Simulation summary

* TaNb2VN4 (space group P-6m2), Ti substituting for vanadium, 1 in 4: hybrid DFT (HSE06) (remark: doubtful: it includes the strain energy of another functional's geometry) substitution energy -0.78 eV
* BaRh2Zn (space group R-3m), (11-20) surface, 6.6 Å film: DFT (PBEsol) density of states within about 0.2 eV of the Fermi level 1.021 states/eV per atom
* K2InCl3 (space group Immm): r2SCAN+SOC volume 31.7 Å³/atom
* HfIrAl2(010) surface (space group Cmcm), 4.8 Å film: DFT (PBEsol) work function 4.31 eV